DFT results

We ran PET-OMAD-S (machine-learned potential) on PtZnAu2 (I4/mmm) (remark: doubtful: the cell and its end members may not have kept one structure) and found that its energy of mixing from PtAu3 and PtZn3 in the P4/mmm structure is -154.4 meV/atom.